Calculated properties

G0W0@ωB97X-D3(BJ)//ωB97X-D3(BJ) run on gaseous Co(CO)2(NO)(py), name: dicarbonyl(nitrosyl)(pyridine)cobalt (remark: not checked against measurements; spin-contaminated) finished: binding energy of occupied level 25 (counted from the highest, with levels of like energy grouped) = 16.3 eV, binding energy of occupied level 26 (counted from the highest, with levels of like energy grouped) = 16.9 eV, binding energy of occupied level 27 (counted from the highest, with levels of like energy grouped) = 17.0 eV, binding energy of occupied level 28 (counted from the highest, with levels of like energy grouped) = 18.5 eV, binding energy of occupied level 29 (counted from the highest, with levels of like energy grouped) = 18.6 eV, binding energy of occupied level 30 (counted from the highest, with levels of like energy grouped) = 18.8 eV
G0W0@ωB97X-D3(BJ)//ωB97X-D3(BJ) run on gaseous CoF(iPr-amd), name: (N,N'-diisopropylacetamidinato)fluorocobalt (remark: not checked against measurements) finished: binding energy of occupied level 25 (counted from the highest, with levels of like energy grouped) = 13.6 eV, binding energy of occupied level 26 (counted from the highest, with levels of like energy grouped) = 13.7 eV, binding energy of occupied level 27 (counted from the highest, with levels of like energy grouped) = 13.8 eV, binding energy of occupied level 28 (counted from the highest, with levels of like energy grouped) = 13.9 eV, binding energy of occupied level 29 (counted from the highest, with levels of like energy grouped) = 13.9 eV, binding energy of occupied level 30 (counted from the highest, with levels of like energy grouped) = 14.3 eV